Calculated properties

- cubic BAs in F-43m, As on B's site next to interstitial H, in its lowest form at each charge: HSE06 (remark: a charge isn't stable at this strain; not checked against measurements) formation energy relative to the unstrained crystal at +2% biaxial strain in the (001) plane, most stable orientation, defect charge -1, Fermi energy at the valence band edge -803 meV
- MgO in Fm-3m, Li on Mg's site, in its lowest form at each charge: HSE06 (remark: the supercell may bias an open shell's anisotropy; it may have changed its form; not checked against measurements) formation energy relative to the unstrained crystal at +2% biaxial strain in the (001) plane, most stable orientation, defect charge +1, Fermi energy at the valence band edge -62 meV
- bixbyite In2O3 in Ia-3, vacancy of O, in its lowest form at each charge: HSE06 (remark: the supercell may bias an open shell's anisotropy; a charge isn't stable at this strain; not checked against measurements) formation energy relative to the unstrained crystal at +2% biaxial strain in the (001) plane, most stable orientation, defect charge +1, Fermi energy at the valence band edge -93 meV
- diamond cubic Si in Fd-3m, In on Si's site next to interstitial H, in its lowest form at each charge: HSE06 (remark: it may have changed its form) formation energy shift for q = 0 under +2% in-plane biaxial strain on (001), energetically preferred orientation -322 meV, strain-induced shift in formation energy for the lowest-energy defect orientation, uniaxial stress along [110], +1% strain, q = 0 -85 meV
- 3C-silicon carbide, Si-site Cr (Cr$_{\mathrm{Si}}$), lowest-energy configuration for each charge state: HSE06 (remark: a charge isn't stable at this strain; not checked against measurements) formation energy relative to the unstrained crystal at +2% biaxial strain in the (001) plane, most stable orientation, defect charge +1, Fermi energy at the valence band edge 79 meV